{"compound": "(100)-oriented InCo2U2 surface", "space_group": "P4/mbm", "system": "3.7 Å film", "method": "GGA-PBEsol", "mean nearest-neighbor separation [Å]": 2.462, "film thickness (nucleus to nucleus) [Å]": 1.921, "smallest interatomic separation [Å]": 2.436}
{"compound": "(010)-oriented double perovskite IrZnLa2O6 surface", "system": "11.5 Å film", "method": "HSE06 hybrid DFT", "mean nearest-neighbor separation [Å]": 2.062, "film thickness (nucleus to nucleus) [Å]": 10.59, "smallest interatomic separation [Å]": 1.912}
{"compound": "(101)-oriented W2La3N6 surface", "space_group": "I4/mmm", "system": "7.8 Å film", "method": "r2SCAN meta-GGA", "mean nearest-neighbor separation [Å]": 2.114, "film thickness (nucleus to nucleus) [Å]": 7.447, "smallest interatomic separation [Å]": 1.807}
{"compound": "PdNi2Sn4", "space_group": "C2/m", "system": "(110) surface, 3.9 Å film", "method": "r2SCAN meta-GGA", "mean nearest-neighbor separation [Å]": 2.561, "film thickness (nucleus to nucleus) [Å]": 2.845, "smallest interatomic separation [Å]": 2.528}
{"compound": "ZrCl (zirconium(I) chloride)", "space_group": "P-3m1", "system": "nanosheet, 1 layer", "method": "r2SCAN+D3(BJ)", "mean nearest-neighbor separation [Å]": 2.634, "thickness between the outermost atoms [Å]": 6.098, "cell parameter a [Å]": 3.334}
{"compound": "(001)-oriented FeTi2 surface", "space_group": "I4/mmm", "system": "9.4 Å film", "method": "r2SCAN meta-GGA", "remark": "doubtful", "mean nearest-neighbor separation [Å]": 2.525, "film thickness (nucleus to nucleus) [Å]": 7.632, "smallest interatomic separation [Å]": 2.475}
{"compound": "Cu2NiO3", "space_group": "Pmmn", "system": "(010) surface, 18.7 Å film", "method": "GGA-PBEsol", "remark": "not the ground state", "mean nearest-neighbor separation [Å]": 1.940, "film thickness (nucleus to nucleus) [Å]": 16.83, "smallest interatomic separation [Å]": 1.894}
{"compound": "(010)-oriented Nb2ScB4 surface", "space_group": "Immm", "system": "8.4 Å film", "method": "r2SCAN meta-GGA", "mean nearest-neighbor separation [Å]": 2.055, "film thickness (nucleus to nucleus) [Å]": 6.893, "smallest interatomic separation [Å]": 1.795}
{"compound": "(100)-oriented FeCuSb surface", "space_group": "P4/nmm", "system": "3.8 Å film", "method": "r2SCAN meta-GGA", "mean nearest-neighbor separation [Å]": 2.528, "film thickness (nucleus to nucleus) [Å]": 2.992, "smallest interatomic separation [Å]": 2.384}
{"compound": "TiVAs", "space_group": "P4/nmm", "system": "(100) surface, 5.3 Å film", "method": "r2SCAN meta-GGA", "mean nearest-neighbor separation [Å]": 2.524, "film thickness (nucleus to nucleus) [Å]": 3.757, "smallest interatomic separation [Å]": 2.476}
{"compound": "AuCsTe", "system": "(001) slab, about 14 Å thick, with K for the outermost Cs", "method": "GGA-PBEsol", "mean nearest-neighbor separation [Å]": 2.946, "thickness between the outermost atoms [Å]": 11.60, "shortest interatomic distance between a substituted site and the remainder of the film [Å]": 3.518}
{"compound": "K3F2Br", "space_group": "Immm", "system": "(010) surface, 13.1 Å film", "method": "HSE06 hybrid DFT", "mean nearest-neighbor separation [Å]": 2.707, "film thickness (nucleus to nucleus) [Å]": 10.61, "smallest interatomic separation [Å]": 2.527}
{"compound": "(101)-oriented Ga4Cu4Sr surface", "space_group": "I4/m", "system": "7.9 Å film", "method": "r2SCAN meta-GGA", "mean nearest-neighbor separation [Å]": 2.465, "film thickness (nucleus to nucleus) [Å]": 6.870, "smallest interatomic separation [Å]": 2.361}
{"compound": "FeNb2O6", "space_group": "C2/m", "system": "(010) surface, 7.5 Å film", "method": "HSE06 hybrid DFT", "mean nearest-neighbor separation [Å]": 1.852, "film thickness (nucleus to nucleus) [Å]": 6.003, "smallest interatomic separation [Å]": 1.744}
{"compound": "(11-20)-oriented Mo2TaC surface", "space_group": "P63/mmc", "system": "6.0 Å film", "method": "r2SCAN meta-GGA", "mean nearest-neighbor separation [Å]": 2.202, "film thickness (nucleus to nucleus) [Å]": 4.811}
{"compound": "(100)-oriented V2Ta3C5 surface", "space_group": "C2/m", "system": "8.9 Å film", "method": "r2SCAN meta-GGA", "mean nearest-neighbor separation [Å]": 2.018, "film thickness (nucleus to nucleus) [Å]": 7.611, "smallest interatomic separation [Å]": 1.909}
{"compound": "(11-20)-oriented HfLaSbO6 surface", "space_group": "P312", "system": "10.8 Å film", "method": "HSE06 hybrid DFT", "mean nearest-neighbor separation [Å]": 2.002, "film thickness (nucleus to nucleus) [Å]": 9.855, "smallest interatomic separation [Å]": 1.888}
{"compound": "LaFeO3", "space_group": "R-3c", "system": "(11-20) surface, 5.4 Å film", "method": "GGA-PBEsol", "mean nearest-neighbor separation [Å]": 1.967, "film thickness (nucleus to nucleus) [Å]": 4.633, "smallest interatomic separation [Å]": 1.834}
{"compound": "(010)-oriented PdCs2Te2 surface", "space_group": "Immm", "system": "16.4 Å film", "method": "HSE06 hybrid DFT", "mean nearest-neighbor separation [Å]": 3.077, "film thickness (nucleus to nucleus) [Å]": 15.65, "smallest interatomic separation [Å]": 2.664}
{"compound": "(11-20)-oriented Zn3Mg2S4Te surface", "space_group": "R3m", "system": "7.9 Å film", "method": "HSE06 hybrid DFT", "mean nearest-neighbor separation [Å]": 2.358, "film thickness (nucleus to nucleus) [Å]": 7.486, "smallest interatomic separation [Å]": 2.253}
{"compound": "(001)-oriented RhCaP surface", "space_group": "P213", "system": "9.2 Å film", "method": "r2SCAN meta-GGA", "mean nearest-neighbor separation [Å]": 2.456, "film thickness (nucleus to nucleus) [Å]": 8.176, "smallest interatomic separation [Å]": 2.193}
{"compound": "(11-20)-oriented Sn8AgAu6 surface", "space_group": "R-3", "system": "8.1 Å film", "method": "r2SCAN meta-GGA", "mean nearest-neighbor separation [Å]": 2.756, "film thickness (nucleus to nucleus) [Å]": 7.511, "smallest interatomic separation [Å]": 2.684}
{"compound": "(11-20)-oriented Al6Cu3Ir surface", "space_group": "P3m1", "system": "6.2 Å film", "method": "r2SCAN meta-GGA", "mean nearest-neighbor separation [Å]": 2.460, "film thickness (nucleus to nucleus) [Å]": 4.289, "smallest interatomic separation [Å]": 2.395}
{"compound": "(101)-oriented Sn3La6O2 surface", "space_group": "I4/mmm", "system": "4.8 Å film", "method": "r2SCAN meta-GGA", "mean nearest-neighbor separation [Å]": 2.647, "film thickness (nucleus to nucleus) [Å]": 3.795, "smallest interatomic separation [Å]": 2.326}
{"compound": "(100)-oriented double perovskite OsCoSr2O6 surface", "space_group": "I4/m", "system": "5.5 Å film", "method": "r2SCAN meta-GGA", "mean nearest-neighbor separation [Å]": 1.974, "film thickness (nucleus to nucleus) [Å]": 4.891, "smallest interatomic separation [Å]": 1.725}
{"compound": "(10-10)-oriented KCs2I3 surface", "space_group": "P-3m1", "system": "13.6 Å film", "method": "HSE06 hybrid DFT", "mean nearest-neighbor separation [Å]": 3.630, "film thickness (nucleus to nucleus) [Å]": 13.35, "smallest interatomic separation [Å]": 3.431}
{"compound": "(10-10)-oriented Pt3Ba surface", "space_group": "R-3m", "system": "7.9 Å film", "method": "r2SCAN meta-GGA", "mean nearest-neighbor separation [Å]": 2.682, "film thickness (nucleus to nucleus) [Å]": 7.699, "smallest interatomic separation [Å]": 2.544}
{"compound": "(010)-oriented AlIn2BSb4 surface", "space_group": "Cm", "system": "4.3 Å film", "method": "r2SCAN meta-GGA", "mean nearest-neighbor separation [Å]": 2.468, "film thickness (nucleus to nucleus) [Å]": 3.541, "smallest interatomic separation [Å]": 2.190}
{"compound": "(100)-oriented CoHfSi surface", "space_group": "I4/mmm", "system": "3.7 Å film", "method": "r2SCAN meta-GGA", "mean nearest-neighbor separation [Å]": 2.403, "film thickness (nucleus to nucleus) [Å]": 2.203, "smallest interatomic separation [Å]": 2.336}
{"compound": "(100)-oriented GaNi7As2 surface", "space_group": "I4/mmm", "system": "5.4 Å film", "method": "r2SCAN meta-GGA", "mean nearest-neighbor separation [Å]": 2.326, "smallest interatomic separation [Å]": 2.258}
{"compound": "(11-20)-oriented ZnMgSr surface", "space_group": "P-6m2", "system": "9.6 Å film", "method": "GGA-PBEsol", "mean nearest-neighbor separation [Å]": 2.923, "film thickness (nucleus to nucleus) [Å]": 7.487, "smallest interatomic separation [Å]": 2.704}
{"compound": "Ni2AuAgSn4", "space_group": "C2/m", "system": "(010) surface, 4.1 Å film", "method": "r2SCAN meta-GGA", "mean nearest-neighbor separation [Å]": 2.552, "film thickness (nucleus to nucleus) [Å]": 3.150, "smallest interatomic separation [Å]": 2.486}